With r2SCAN, we obtain for cleavage along a (111) plane doped with V at Ir sites in Ir (space group Fm-3m) (vanadium sheet concentration 3.91/nm², equivalent to 1 in every 4 primitive planar cells, neutral supercell, split at an interlayer distance of 2.22 Å) (remark: this method missed its lab check) a change in relaxed work of separation per V atom (bulk-to-surface segregation energy, negative if embrittling) of 0.55 eV and a relaxed (W<sub>sep</sub> − W<sub>sep</sub>,pure)/W<sub>sep</sub>,pure of 6.8 %.